Computed values

LaIrIn$_4$ [Pmma, no. 51] / r²SCAN / theoretical band gap: 0.00 eV